HSE06 (relaxed in HSE06) gives H_i defect in amorphous In-Ti oxide, cation ratio In:Ti = 5:1 (155-atom supercell, sample 6, EF at the CBM, referenced to ½H₂) (remark: a learned potential made the glass; the activation energy is too high, to judge by measurements on In-Ga-Zn oxides) a lowest formation energy plus long-range migration barrier (charge +1) of 0.25 eV.

DD-PBE0 gives interstitial hydrogen in amorphous indium gallium zinc oxide (In:Ga:Zn = 5:1:3) (168-atom supercell, sample 5, EF at the CBM, referenced to ½H₂) (remark: a learned potential made the glass; the activation energy is too high, to judge by measurements) a lowest formation energy plus long-range migration barrier (charge +1) of 0.27 eV.

HSE06 (relaxed in HSE06) predicts that H_i defect in amorphous In-Hf oxide, cation ratio In:Hf = 5:1 (155-atom supercell, sample 5, EF at the CBM, referenced to ½H₂) (remark: a learned potential made the glass; the activation energy is too high, to judge by measurements on In-Ga-Zn oxides) has a lowest formation energy plus long-range migration barrier (charge +1) of 0.22 eV.

HSE06 (relaxed in HSE06) gives H_i defect in amorphous In-Zn oxide, cation ratio In:Zn = 1:2 (156-atom supercell, sample 3, EF at the CBM, referenced to ½H₂) (remark: a learned potential made the glass; the activation energy is too high, to judge by measurements) a lowest formation energy plus long-range migration barrier (charge +1) of -0.08 eV.

HSE06 hybrid DFT predicts that H_i defect in amorphous In-Zn oxide, cation ratio In:Zn = 1:3 (153-atom supercell, sample 7, EF at the CBM, referenced to ½H₂) (remark: a learned potential made the glass; the activation energy is too high, to judge by measurements) has a lowest formation energy plus long-range migration barrier (charge +1) of -0.12 eV.

HISS predicts that interstitial hydrogen in amorphous indium aluminum zinc oxide (In:Al:Zn = 3:1:2) (154-atom supercell, sample 5, EF at the CBM, referenced to ½H₂) (remark: a learned potential made the glass; the activation energy is too high, to judge by measurements on In-Ga-Zn oxides) has a lowest formation energy plus long-range migration barrier (charge +1) of 0.69 eV.

DD-PBE0 predicts that interstitial hydrogen in amorphous indium gallium zinc oxide (In:Ga:Zn = 10:1:1) (177-atom supercell, sample 4, EF at the CBM, referenced to ½H₂) (remark: a learned potential made the glass; the activation energy is too high, to judge by measurements) has a lowest formation energy plus long-range migration barrier (charge +1) of 0.14 eV.